scalar-relativistic LDA predicts that an isolated Ca⁰–Xe⁰ atom pair (head-on impact, CM-frame energies, lowest electronic state obtained) (remark: not checked against measurements) has a closest-approach distance at 1 eV of 2.562 angstrom, a closest-approach distance at 3 eV of 2.232 angstrom, a closest-approach distance at 10 eV of 1.875 angstrom, a closest-approach distance at 30 eV of 1.543 angstrom, a closest-approach distance at 100 eV of 1.179 angstrom and a closest-approach distance at 300 eV of 0.877 angstrom. PBE0-D3(BJ)//ωB97X-D3(BJ) predicts that the gas-phase ion-pair formation e⁻ + SnH2I → SnH2⁺ (as loosely held pieces) + I⁻ + e⁻ (remark: not checked against measurements) has a reaction threshold energy from thermochemistry at 0 K of 6.64 eV. r2SCAN+rVV10//rev-vdW-DF2 predicts that the dissociation of adsorbed Rh(C2H5)Cl2 into adsorbed Rh(C2H4)Cl2 and H on Rh(111) (remark: the same calculation in rev-vdW-DF2 missed its lab check; the slab's lower magnetic state isn't used) has an intrinsic activation energy of the surface step, from the adsorbed reactant of 0.61 eV. PBEsol ΔSCF on r2SCAN+rVV10 geometries gives a Se atom (bonded to 3 Ir of the surface) of reacted H2Se (split into Se (on Ir) and 2 × H (on Ir)) on uncovered (111) face of iridium (at a coverage of 0.98/nm²) (remark: not checked against measurements; other products may be lower) a selenium 3d5/2 core-electron binding energy shift (ΔCEBE) from Se bonded to 2 H in gaseous H2Se, after addition of the work function of the surface without adsorbate of -2.26 eV. r2SCAN+rVV10 gives a neutral C atom on Si's site in clean Si(001)-2×1, strained by −3.0% in its plane (periodic cell with a 2.22 nm² cross section) (remark: includes a rearrangement of the surface; its k-points omit Γ, so the gap may be too wide) a highest occupied level of the slab (with C in the third atomic layer (under a dimer row), relative to vacuum) of -5.27 eV, a lowest unoccupied level of the slab (with C in the third atomic layer (under a dimer row), relative to vacuum) of -4.57 eV, a highest occupied level of the slab (with C in the ninth atomic layer, relative to vacuum) of -5.28 eV and a lowest unoccupied level of the slab (with C in the ninth atomic layer, relative to vacuum) of -4.60 eV. rev-vdW-DF2 gives Ta((CH3)3CN)(N(CH3)2)N adsorbed on N-terminated ε-TaN(10-11) a max. Ta-N bond length (adsorbate) of 2.09 angstrom and a max. C-N bond length (adsorbate) of 1.50 angstrom. harmonic transition-state theory on optB88-vdW//rev-vdW-DF2 predicts that cleavage of hydrogen from surface-bound CH3CH(CH3)NCHCH3, with CH3CH(CH3)NCCH3 and H both staying adsorbed, on θ-CuAl2(001) terminated by aluminum (remark: the same calculation in rev-vdW-DF2 missed its lab check on barriers) has a 200 °C forward rate constant, log10(k/s⁻¹) of 3.4, a 300 °C forward rate constant, log10(k/s⁻¹) of 5.2, a 400 °C forward rate constant, log10(k/s⁻¹) of 6.5, a log10(k_rev/s⁻¹) at 300 °C, per site at unit coverages of 9.5 and a log10 of the reactive uptake coefficient per gas-surface collision at T = 300 °C of 0.0. DFT-r2SCAN predicts that a freestanding 2.28-nm-thick (110)-oriented thin film of Cu (Fm-3m, no. 225) (18 ML thick) has a relaxed interlayer spacing d_1,2 (layers numbered from the top) of 1.140 angstrom, a relaxed interlayer spacing d_2,3 (layers numbered from the top) of 1.318 angstrom and a relaxed interlayer spacing d_3,4 (layers numbered from the top) of 1.247 angstrom. B3LYP-D4/C-PCM gives the 3rd TS for Ge-Sn cleavage with OH⁻(aq) as the etching species and the Ge(OH)3-SnH3 cluster standing in for GeSn (3 further explicit waters, etchant at 1 mol/L, associative path; at this point: H transfer) an internuclear distance of the scissile Ge–Sn bond to the leaving group of 4.272 angstrom and an unsigned wavenumber of the imaginary mode of 1084 cm-1. HSE06 on r2SCAN geometries predicts that an In atom (with a share of the trapped electrons; neighbours O at 2.10, 2.16, 2.25 and 2.26 Å; nearest metal Ga at 2.63 Å; 1.86 Å from the defect) at an O vacancy (charge 0; the missing O was bonded to 2 In and 1 Ga; nearest metals Ga at 1.7 Å, In at 1.9 Å, In at 2.7 Å, In at 3.5 Å and In at 3.6 Å) in non-crystalline InGaZnO4 (remark: such values missed their lab check, which had only other elements; a learned potential made the glass) has a C_Q(¹¹⁵In) of -262 MHz and an electric-field-gradient (EFG) asymmetry η of 0.58. r2SCAN-D4//ωB97X-D3(BJ) gives the electron-induced dipolar dissociation of gaseous SnClI2 into Cl⁻ and rearranged SnI2⁺ (remark: not checked against measurements) a reaction threshold energy from thermochemistry at 0 K of 7.35 eV. r2SCAN+rVV10 gives the etch step (*O)SiF3 + CHF3(g) → *OCHF2 + SiF4(g) (CHF3 breaking the last Si-O back bond; once the site has reacted with 1 HF) on α-quartz SiO2(0001) with 9.7 geminal silanols per nm² (1.44 nm² cell) a d(O–C) of the new bond in the product of 1.33 angstrom. rev-vdW-DF2 gives gaseous Os(C5H5)2 (from the crystal with space group Pnma, 4 formula units per primitive cell, hypothetical packing copied from the Ru analogue) a molecular dipole moment of 0.00 D, a lowest harmonic vibrational frequency of 38 cm-1 and a mean Os-C bond length of 2.196 angstrom. DFT-r2SCAN gives an O atom (bonded to 1 In, 1 Ga and 1 Zn; 3.62 Å from the defect) at an O vacancy holding one H (charge -1; as H on metal; the missing O was bonded to 1 In, 1 Ga and 2 Zn; nearest metals Zn at 2.1 Å, In at 2.3 Å, Zn at 2.3 Å, Ga at 2.5 Å and Ga at 3.4 Å) in amorphous 1:1:2 indium-gallium-zinc oxide (remark: not checked against measurements; a learned potential made the glass; metals trap two of the electrons, and in HSE06 such forms are almost never as stable as charge +1; includes a lasting rearrangement of the glass; without the cell's charged background, about 0.2 eV higher per unit of positive charge; with the core hole its sign may differ) a ΔEB(O 1s, initial state) with respect to the pristine-film O average of -0.15 eV and an O 1s binding energy shift in the initial-state approximation, relative to the same atom without the defect of -0.51 eV. r2SCAN+rVV10 predicts that the reaction Mo(CO)6 → Mo(CO)5* + CO* at a full inhibitor layer of trichloro(propyl)silane (bound by Si(nPr)Cl3 → SiC3H7* + 3 Cl*; 1.3 per nm²), less one molecule per cell, on bare W(110) (1.48 nm² cell) (remark: not checked against measurements; from a constrained structure, not a true saddle) has a transition-state energy referenced to the reactants at infinite separation of -6.01 eV and a shift of the transition-state energy by the inhibitor, inhibited less uninhibited surface, each at its best site of -0.41 eV. DFT-HSE06 predicts that tin replacing aluminum in rhombohedral perovskite LaAlO3 has a shortest Sn–O separation, defect charge +1 of 1.99 angstrom and a Sn dopant offset from the lattice site at q = +1 of 0.00 angstrom.